Calculated properties

formula, space group, case, theory, remark, result
SnZn8Au6, R-3, "neutral Sn_i center, periodic cell with 30 atoms", HSE06, -, electronic DOS in a window of about ±0.4 eV centered on the Fermi energy 0.192 states/eV per atom
NiAs-type CuSn, -, "Al_Sn center, 1/16 substitution", r2SCAN, -, electronic DOS in a window of about ±0.4 eV centered on the Fermi energy 0.276 states/eV per atom
Sc4AsS2, P21/m, -, LDA, -, electronic DOS in a window of about ±0.4 eV centered on the Fermi energy 0.621 states/eV per atom
Zn6CuIr, Pmm2, -, HSE06, -, electronic DOS in a window of about ±0.4 eV centered on the Fermi energy 0.238 states/eV per atom
D024 TiPd3, P63/mmc, -, r2SCAN+SOC, -, electronic DOS in a window of about ±0.4 eV centered on the Fermi energy 0.441 states/eV per atom
Ta2Si, I4/mcm, "Ir substituting for Si, 1 in 8", PBEsol, -, electronic DOS in a window of about ±0.4 eV centered on the Fermi energy 0.592 states/eV per atom
InScTe2, R3m, -, HSE06, "doubtful: the average over energy may be far from the value at the Fermi level itself, and can even change the other way", electronic DOS in a window of about ±0.4 eV centered on the Fermi energy 0.161 states/eV per atom
HfZr4Zn3, P4/mmm, "Lu substituting for Zr (next to 4 Hf, 4 Zn and 4 Zr), 1 in 16", PBEsol, -, electronic DOS in a window of about ±0.4 eV centered on the Fermi energy 0.832 states/eV per atom
Pd2YSb, P63/mmc, "neutral Vac_Sb center, periodic cell with 32 atoms", r2SCAN, -, electronic DOS in a window of about ±0.4 eV centered on the Fermi energy 0.537 states/eV per atom
Sn3Zn6Sr2, P31m, "neutral Vac_Sn center, periodic cell with 33 atoms", rMS-RPBEl, -, electronic DOS in a window of about ±0.4 eV centered on the Fermi energy 0.312 states/eV per atom
ZnNiRhSc, F-43m, -, WC, -, electronic DOS in a window of about ±0.4 eV centered on the Fermi energy 0.480 states/eV per atom
SnScO2, R-3m, "Mn_Sn center, 1/7 substitution", HSE06, -, electronic DOS in a window of about ±0.4 eV centered on the Fermi energy 0.083 states/eV per atom; spin polarization ratio near the Fermi energy 5.07 %; net magnetic moment of the simulation cell (spin only) 4.1 μ_B; maximum local spin moment 4.119 μ_B
Al3AuSc2, R-3m, "Ag_Au center, 1/8 substitution", HSE06, -, electronic DOS in a window of about ±0.4 eV centered on the Fermi energy 0.547 states/eV per atom
ScLaP, I4/mmm, "Mg_Sc center, 1/10 substitution", r2SCAN, -, electronic DOS in a window of about ±0.4 eV centered on the Fermi energy 1.029 states/eV per atom
V2Ta4Si5, C2/c, "Sb_Si center (next to 3 Si, 5 Ta and 2 V), 1/20 substitution", HSE06, -, electronic DOS in a window of about ±0.4 eV centered on the Fermi energy 0.422 states/eV per atom
CuAu3, Pm-3m, "Pd_Cu center, 25% Pd doping", rev-vdW-DF2, -, electronic DOS in a window of about ±0.4 eV centered on the Fermi energy 0.311 states/eV per atom
CrV3, P4/mmm, "Nb_V center (14-fold site), 1/24 substitution", HISS, -, electronic DOS in a window of about ±0.4 eV centered on the Fermi energy 0.723 states/eV per atom
TaZrHfS6, P312, -, HSE06+D3(BJ), -, electronic DOS in a window of about ±0.4 eV centered on the Fermi energy 0.336 states/eV per atom
Co3Rh3WTi, P-4m2, -, r2SCAN+rVV10, -, electronic DOS in a window of about ±0.4 eV centered on the Fermi energy 0.714 states/eV per atom
Al8Ir2Ti, Immm, "Pb_Al center (next to 7 Al, 3 Ir and 1 Ti), 2.5% Pb doping", HSE06, "doubtful: the average over energy may be far from the value at the Fermi level itself, and can even change the other way", electronic DOS in a window of about ±0.4 eV centered on the Fermi energy 0.227 states/eV per atom
Ga2Co3Mn, Cmmm, -, PBEsol, -, electronic DOS in a window of about ±0.4 eV centered on the Fermi energy 0.651 states/eV per atom; spin polarization ratio near the Fermi energy 38.70 %; maximum local spin moment 2.819 μ_B
Sc6Ga2N, Fm-3m, -, LDA, -, electronic DOS in a window of about ±0.4 eV centered on the Fermi energy 0.864 states/eV per atom
VHfS2Se2, Cm, -, r2SCAN+D3(BJ), -, electronic DOS in a window of about ±0.4 eV centered on the Fermi energy 0.389 states/eV per atom; spin polarization ratio near the Fermi energy 73.65 %; maximum local spin moment 1.338 μ_B
InCu2Pd, P4/mmm, -, PBEsol, -, electronic DOS in a window of about ±0.4 eV centered on the Fermi energy 0.364 states/eV per atom